Relaxed structures from a DFT study of the gas-phase protolysis Mo(N(CH3)2)4 + CH3CH(CH3)OH → Mo(CH3CH(CH3)O)(N(CH3)2)3 + HN(CH3)2

They can include metastable forms and fragments. Learned potentials proposed many of the starting structures.

A free molecule (9 C, 25 H, 1 Mo, 3 N and 1 O atoms, singlet), relaxed in ωB97X-D3(BJ):
39
pbc="F F F"
Mo -0.12 0.319 0.309
C -1.67 -2.464 -0.57
H -0.625 -2.38 -0.911
H -1.658 -2.671 0.51
H -2.129 -3.323 -1.085
C -2.443 -1.18 -0.866
H -3.485 -1.314 -0.52
C -2.462 -0.849 -2.355
H -1.433 -0.716 -2.726
H -2.942 -1.653 -2.936
H -3.013 0.088 -2.529
O -1.92 -0.074 -0.146
C 0.565 1.805 -2.157
H -0.032 1.602 -3.068
H 1.533 2.234 -2.482
H 0.034 2.562 -1.562
N 0.76 0.6 -1.367
C 1.443 -0.435 -2.128
H 1.529 -1.354 -1.532
H 0.903 -0.679 -3.064
H 2.463 -0.113 -2.415
C 2.446 -1.083 1.111
H 2.753 -2.133 0.936
H 2.959 -0.74 2.031
H 2.815 -0.474 0.273
N 1.004 -0.962 1.226
C 0.49 -1.665 2.388
H -0.591 -1.479 2.5
H 0.628 -2.76 2.295
H 0.99 -1.345 3.324
C 1.076 2.914 1.29
H 1.75 2.824 2.166
H 0.678 3.947 1.283
H 1.677 2.774 0.38
N 0.004 1.941 1.331
C -0.817 2.04 2.524
H -0.22 1.951 3.453
H -1.36 3.003 2.561
H -1.579 1.241 2.527

A free molecule (9 C, 25 H, 1 Mo, 3 N and 1 O atoms, triplet), relaxed in ωB97X-D3(BJ):
39
pbc="F F F"
Mo 0.182 0.117 -0.255
C -1.778 -0.486 2.189
H -0.818 -0.713 2.682
H -2.594 -0.743 2.883
H -1.877 -1.135 1.302
C -1.835 0.989 1.794
H -2.804 1.171 1.284
C -1.749 1.91 3.006
H -0.805 1.735 3.547
H -1.771 2.962 2.684
H -2.589 1.736 3.699
O -0.797 1.325 0.893
C 0.763 -2.698 0.684
H -0.221 -2.843 0.215
H 0.654 -2.876 1.772
H 1.449 -3.472 0.289
N 1.264 -1.367 0.399
C 2.571 -1.122 0.984
H 2.912 -0.102 0.748
H 3.325 -1.828 0.586
H 2.56 -1.233 2.087
C 1.882 1.16 -2.482
H 1.362 0.328 -2.981
H 1.796 2.052 -3.133
H 2.958 0.897 -2.419
N 1.305 1.405 -1.178
C 1.92 2.505 -0.464
H 1.403 2.668 0.494
H 2.995 2.322 -0.258
H 1.851 3.444 -1.046
C -2.298 -0.068 -1.862
H -2.58 0.665 -1.091
H -3.132 -0.787 -1.972
H -2.196 0.475 -2.824
N -1.071 -0.75 -1.487
C -0.646 -1.71 -2.486
H -1.405 -2.504 -2.623
H 0.296 -2.19 -2.181
H -0.485 -1.238 -3.477

The products' complex (11 C, 32 H, 1 Mo, 4 N and 1 O atoms, singlet), relaxed in ωB97X-D3(BJ):
49
pbc="F F F"
Mo 0.061 0.175 0.342
C -2.144 -1.975 -1.228
H -1.282 -1.893 -1.903
H -3.069 -2.054 -1.831
H -2.046 -2.897 -0.64
N -2.163 -0.816 -0.334
C -3.264 -0.878 0.623
H -4.244 -1.03 0.132
H -3.103 -1.715 1.321
H -3.289 0.048 1.211
C 2.684 0.836 1.705
H 2.642 1.574 2.53
H 3.721 0.846 1.313
H 2.487 -0.156 2.133
N 1.713 1.146 0.671
C 1.882 2.508 0.195
H 1.101 2.757 -0.541
H 2.864 2.651 -0.298
H 1.821 3.247 1.02
C -0.039 -2.738 1.153
H 0.435 -3.155 2.063
H -1.054 -2.419 1.42
H -0.105 -3.564 0.417
N 0.726 -1.61 0.657
C 2.077 -2.025 0.306
H 2.058 -2.838 -0.447
H 2.641 -1.183 -0.116
H 2.63 -2.411 1.185
C -1.423 2.292 1.624
H -0.822 3.002 2.226
H -2.486 2.425 1.909
H -1.334 2.592 0.564
N -0.989 0.922 1.791
C -0.968 0.468 3.161
H -0.332 1.109 3.805
H -0.576 -0.559 3.211
H -1.985 0.464 3.603
C 0.365 1.829 -3.431
H 1.149 2.014 -4.183
H -0.573 1.585 -3.955
H 0.205 2.756 -2.859
C 0.752 0.686 -2.497
H 1.69 0.958 -1.976
C 0.993 -0.619 -3.253
H 1.247 -1.426 -2.549
H 1.818 -0.516 -3.977
H 0.084 -0.914 -3.804
O -0.286 0.496 -1.549
H -2.269 0.005 -0.921

The reactants' complex (11 C, 32 H, 1 Mo, 4 N and 1 O atoms, singlet), relaxed in ωB97X-D3(BJ):
49
pbc="F F F"
Mo 0.935 0.665 -0.298
C 3.162 -1.218 -0.909
H 3.776 -1.558 -0.051
H 3.283 -1.966 -1.717
H 3.575 -0.263 -1.268
N 1.766 -1.057 -0.546
C 1.19 -2.272 0.007
H 0.172 -2.081 0.38
H 1.79 -2.665 0.85
H 1.128 -3.071 -0.758
C 1.607 3.358 -1.36
H 2.606 3.804 -1.536
H 0.895 3.865 -2.04
H 1.313 3.581 -0.323
N 1.629 1.92 -1.573
C 1.958 1.564 -2.943
H 2.981 1.895 -3.208
H 1.262 2.028 -3.669
H 1.911 0.472 -3.07
C -1.821 1.755 -0.241
H -1.412 2.206 0.676
H -2.859 1.438 -0.026
H -1.866 2.536 -1.026
N -0.996 0.623 -0.646
C -1.47 0.02 -1.885
H -1.484 0.747 -2.721
H -2.498 -0.375 -1.776
H -0.815 -0.819 -2.169
C 2.659 1.875 1.79
H 2.533 2.793 2.396
H 3.189 2.149 0.865
H 3.306 1.185 2.368
N 1.374 1.275 1.474
C 0.655 0.843 2.662
H 1.26 0.148 3.277
H 0.393 1.708 3.302
H -0.278 0.33 2.389
C -3.85 -2.337 2.249
H -4.157 -1.481 2.868
H -3.191 -2.981 2.854
H -4.747 -2.915 1.975
C -3.108 -1.858 1.009
H -3.785 -1.198 0.428
C -2.676 -3.02 0.115
H -2.122 -2.657 -0.765
H -2.017 -3.703 0.676
H -3.548 -3.59 -0.243
O -1.986 -1.104 1.455
H -1.62 -0.594 0.702
